compound; system; method; remark; result
wurtzite GaN doped with 41.7% Sc on the cation sites; (0001) film at +1% biaxial strain, one quasi-random Ga28Sc20N48 cell, uniform polarization reversal through the layered hexagonal structure; r2SCAN; not checked against measurements; "switching barrier 213.7 meV per formula unit; energy of the reversed state relative to the start, with the dopants left in place -1.4 meV per formula unit"
polar orthorhombic ZrO2 (space group 29) with a cation-site Ti fraction of 6.25%; (111) film at -1% biaxial strain, one quasi-random Zr30Ti2O64 cell, uniform polarization reversal through the tetragonal structure; r2SCAN; not checked against measurements; "switching barrier 31.6 meV per formula unit; energy of the reversed state relative to the start, with the dopants left in place 0.1 meV per formula unit; spontaneous polarization (half the charge switched along c) 52.7 μC/cm²"
wurtzite AlN doped with 8.33% Yb on the cation sites; stress-free, one quasi-random Al44Yb4N48 cell, uniform polarization reversal through the layered hexagonal structure; PBEsol; not checked against measurements; "switching barrier 172.9 meV per formula unit; energy of the reversed state relative to the start, with the dopants left in place 0.3 meV per formula unit; spontaneous polarization (half the charge switched along c) 126.6 μC/cm²"
wurtzite AlN with Sc on 41.7% of the cation sites; (0001) film at -3% biaxial strain, one quasi-random Al28Sc20N48 cell, lowest unconstrained path found for polarization reversal in 48 formula units; HSE06 on r²SCAN+rVV10 geometries; not checked against measurements; switching barrier 59.6 meV per formula unit
wurtzite GaN with Lu on 8.33% of the cation sites; (0001) film at +1% biaxial strain, one quasi-random Ga44Lu4N48 cell, lowest unconstrained path found for polarization reversal in 48 formula units; r2SCAN; not checked against measurements; switching barrier 96.6 meV per formula unit
polar orthorhombic ZrO2 (space group 29) with a cation-site Ce fraction of 9.38%; stress-free, one quasi-random Zr29Ce3O64 cell, uniform polarization reversal through the tetragonal structure; PBEsol; not checked against measurements; "switching barrier 25.4 meV per formula unit; energy of the reversed state relative to the start, with the dopants left in place 2.7 meV per formula unit; spontaneous polarization (half the charge switched along c) 49.7 μC/cm²"
Hf0.5Zr0.5O2:Ga (Pca2₁, 6.25% cation-site substitution, 1.56% of O sites vacant for charge balance); (111) film at -1% biaxial strain, one quasi-random Hf15Zr15Ga2O63 cell, uniform polarization reversal with oxygen crossing the cation planes, through Pbcm; HSE06 on r²SCAN+rVV10 geometries; not checked against measurements; switching barrier 162.0 meV per formula unit
wurtzite GaN co-doped with Zn (25% of cation sites) and Si (25% of cation sites); stress-free, one quasi-random Ga24Zn12Si12N48 cell, uniform polarization reversal through the layered hexagonal structure; LDA; not checked against measurements; "switching barrier 473.2 meV per formula unit; energy of the reversed state relative to the start, with the dopants left in place 10.7 meV per formula unit; spontaneous polarization (half the charge switched along c) 141.3 μC/cm²"